crystal  system  functional  d_TS(Si–C) of the bond cleaved in the reaction [Å]  lower bound for the imaginary normal-mode frequency of the first-order saddle point [cm⁻¹]  zero-point energy correction to the activation energy [eV]
clean (110) surface of molybdenum  reaction C6H17N2Si* → CH2* + C5H15N2Si* at a full inhibitor layer of bis(dimethylamino)dimethylsilane (bound by SiMe2(NMe2)2 → SiC6H17N2* + ½ H2; 2.0 per nm²), 1.54 nm² surface unit cell  r2SCAN+rVV10  1.98  121  -0.05